trigonal MgO3Zn2 (No. 156), neutral interstitial lithium (Li_i), 48-atom cell; PBE; maximum atomic displacement in the host lattice: 0.140 Å
monoclinic Al2GaInN4 (No. 8), neutral gallium interstitial (Ga_i), 32-atom cell; PBE; maximum atomic displacement in the host lattice: 1.621 Å
trigonal Mg3P2 (No. 164), neutral interstitial oxygen (O_i), 30-atom cell; r2SCAN; maximum atomic displacement in the host lattice: 0.579 Å
CdZnIn4O8 (F-43m), neutral Li interstitial, 28-atom cell; PBEsol; maximum atomic displacement in the host lattice: 0.346 Å
CdSnSeTe (R3m), neutral Se interstitial, 28-atom cell; PBE; maximum atomic displacement in the host lattice: 1.850 Å
trigonal CdMgTe2 (No. 156), neutral magnesium interstitial (Mg_i), 36-atom cell; PBEsol; maximum atomic displacement in the host lattice: 2.861 Å
monoclinic As5Ga7PSb (No. 8), neutral antimony interstitial (Sb_i), 42-atom cell; r2SCAN; maximum atomic displacement in the host lattice: 1.928 Å
GeSb2Se2Te2 (R3m), neutral F interstitial, 28-atom cell; rev-vdW-DF2; maximum atomic displacement in the host lattice: 0.488 Å
hexagonal HfNbTe4 (No. 187), neutral interstitial copper (Cu_i), 24-atom cell; rev-vdW-DF2; maximum atomic displacement in the host lattice: 0.184 Å
FeB-type SiTi, neutral titanium interstitial (Ti_i), 32-atom cell; PBE; maximum atomic displacement in the host lattice: 2.234 Å
trigonal AlIn2Sb3 (No. 156), neutral aluminum interstitial (Al_i), 24-atom cell; r2SCAN; maximum atomic displacement in the host lattice: 0.250 Å
tetragonal CGeSiSn (No. 115), neutral tin antisite on the silicon site (Sn_Si), 32-atom cell; PBE; maximum atomic displacement in the host lattice: 0.284 Å
FeSb3 skutterudite, neutral vacant antimony site (Va_Sb), 32-atom cell; PBE; maximum atomic displacement in the host lattice: 0.342 Å
tetragonal Ga4InN5 (No. 82), neutral interstitial helium (He_i), 30-atom cell; r2SCAN; maximum atomic displacement in the host lattice: 0.046 Å
orthorhombic PtSi, neutral interstitial nitrogen (N_i), 32-atom cell; PBE; maximum atomic displacement in the host lattice: 0.643 Å
monoclinic As2In4PSb (No. 6), neutral antimony interstitial (Sb_i), 32-atom cell; PBEsol; maximum atomic displacement in the host lattice: 2.415 Å
rhombohedral PbS2Sn (No. 166), neutral sulfur interstitial (S_i), 28-atom cell; PBE; maximum atomic displacement in the host lattice: 0.954 Å
alpha-O2Pb (No. 60), neutral interstitial hydrogen (H_i), 24-atom cell; PBEsol; maximum atomic displacement in the host lattice: 0.215 Å
Si5C3Ge2 (Cm), neutral Ge-on-Si antisite (site 3 of 3), 30-atom cell; PBEsol; maximum atomic displacement in the host lattice: 0.082 Å
trigonal Ga5InP5Sb (No. 156), neutral antimony interstitial (Sb_i), 36-atom cell; LDA; maximum atomic displacement in the host lattice: 0.839 Å
rock-salt CTa, neutral interstitial hydrogen (H_i), 32-atom cell; PBE; maximum atomic displacement in the host lattice: 0.150 Å
trigonal AlAs6Ga5 (No. 156), neutral interstitial fluorine (F_i), 36-atom cell; PBE; maximum atomic displacement in the host lattice: 0.312 Å
rhombohedral GaN (No. 166), neutral nitrogen interstitial (N_i), 28-atom cell; PBEsol; maximum atomic displacement in the host lattice: 0.296 Å
MnTe (P-3m1), neutral Mn interstitial, 36-atom cell; PBEsol; maximum atomic displacement in the host lattice: 0.166 Å